DFT results

Calculations on a (101) thin film of Ga2CuTe4 (about 10 Å thick (on the ordered crystal's own axes)) with v2-sregTM yield an electronic density of states near the Fermi level (within about 0.2 eV) of 0.557 states/eV per atom.
With r2SCAN, we obtain for a (001) slab of monoclinic AlVO4 (aluminum vanadate) in #12 (18.1 Å film) an average nearest-neighbor distance ⟨d_NN⟩ of 1.764 Å, a slab thickness between the outermost nuclei of 16.49 Å and a minimum distance between any two atoms of 1.650 Å.
Calculations on a (100) slab of tetragonal Cu8Si in #139 (15.0 Å film) with PBEsol yield a surface energy γ of 1.80 J m⁻².
Calculations on triclinic ordered Cd0.625Hg0.375O in #1 with r2SCAN+D3(BJ) yield an enthalpy of formation of -0.94 eV/atom.
With PET-OMat-S (machine-learned potential), we obtain for a (100) slab of orthorhombic ordered CdSe0.2Te0.8 in #44 (9.1 Å film) a surface energy γ of 0.19 J m⁻².
With r2SCAN+D3(BJ), we obtain for antimony on the selenium site (site 2 of 3) in α-arsenic triselenide (1 in 24) a net spin magnetization integrated over the cell of 1 Bohr magnetons and a largest on-site spin moment of 0.339 Bohr magnetons.
With SevenNet-0 (machine-learned potential), we obtain for NdSc3O8 in Cm a K_0 of 128 GPa.
Calculations on YbCo2 in Fd-3m with PBEsol (remark: 4f moments left out) yield a largest on-site spin moment of 0.951 Bohr magnetons.
With r2SCAN, we obtain for a (0001) slab of hexagonal ErH3O3 in #176 (7.0 Å film) (remark: not the ground state) a net spin moment of 0.43 μ_B/atom.
Calculations on a (110) slab of tetragonal GaFe4Ti3 in #123 (10.3 Å film) with SOGGA (remark: doubtful: it includes the strain energy of another functional's geometry) yield a surface energy γ of 2.74 J m⁻².
With PBEsol, we obtain for orthorhombic AlNi2Tm2 in #71 an enthalpy of formation of -0.47 eV/atom.
With DD-RSH-CAM, we obtain for a neutral H vacancy in LiAcSbH in P3m1 (32-atom cell) a net spin magnetization integrated over the cell of 1 Bohr magnetons and a largest on-site spin moment of 0.056 Bohr magnetons.
Calculations on the neutral iodine vacancy (site 1 of 2) in hexagonal AgI (silver iodide) in #186 (32-atom cell) with DSH (remark: doubtful) yield a calculated largest gap near E_F of 1.091 eV, a net spin magnetization integrated over the cell of 0.500 Bohr magnetons and a largest on-site spin moment of 0.070 Bohr magnetons. Experiment gives undoped AgI (phase not stated) a band gap of 2.8 eV (298 K).
Calculations on an isolated sheet of monoclinic Ge4SSe2Te in #6 (3 layers) with OFR2 (remark: doubtful) yield an electron affinity of 3.48 eV.
With BLYP, we obtain for molybdenum on the niobium site in orthorhombic NbAg3S2Se2 in #35 (1 in 4) a net spin magnetization integrated over the cell of 1 Bohr magnetons and a largest on-site spin moment of 0.720 Bohr magnetons.
With HSE06, we obtain for a (11-20) slab of rhombohedral CuO2Br in #166 (4.7 Å film) (remark: doubtful) a work function Φ of 5.90 eV.